First-principles data

| formula | theory | remark | adsorption energy from the free atom (negative if bound) [eV] |
|---|---|---|---|
| a single Co adatom on Ta(110) with Zn in a quarter of its top layer | DFT-PBEsol | the same calculation in r2SCAN+rVV10 missed its lab check on metal adatoms; functionals disagree on its spin; the added element's arrangement is assumed | -5.389 |